{"formula": "lithium vanadium oxide Li2V4O11", "sg": "C2/m", "case": "(11-1)-oriented surface", "xc": "r²SCAN+U+rVV10", "remark": "perhaps lowered by a distortion", "surface energy γ [J m⁻²]": 0.60}
{"formula": "strontium magnesium cadmium phosphide SrMgCdP2", "sg": "P21/m", "xc": "r²SCAN", "ρ [g cm⁻³]": 4.05, "E_hull (compound itself excluded from the hull) [meV atom⁻¹]": -5, "cohesive energy of the solid [eV/atom]": 3.23}
{"formula": "LaMo6Se4S4", "sg": "P1", "xc": "r²SCAN", "net spin moment [μB/atom]": 0.00}
{"formula": "GdMgBO4", "sg": "Pnma", "xc": "r²SCAN", "volume [Å^3/atom]": 10.0}
{"formula": "ErOF", "sg": "Pnma", "xc": "r²SCAN's bands and phonons, by Fröhlich's formula", "Fröhlich parameter max(αe, αh) with r²SCAN phonons": 4.6}
{"formula": "magnesium zinc selenide MgZn4Se5", "sg": "I-4m2", "xc": "r²SCAN+rVV10", "volume [Å^3/atom]": 23.1}
{"formula": "lithium magnesium bromide Li2MgBr4", "sg": "Fmmm", "xc": "r²SCAN+rVV10", "self-trapped hole (STH) binding energy [eV]": 0.60, "hole polaron level depth (ε_pol − E_VBM) [eV]": 1.91, "self-trapped hole (STH) migration energy [eV]": 0.10}
{"formula": "MnAl31O47F", "sg": "P1", "xc": "r²SCAN", "volume [Å^3/atom]": 8.4}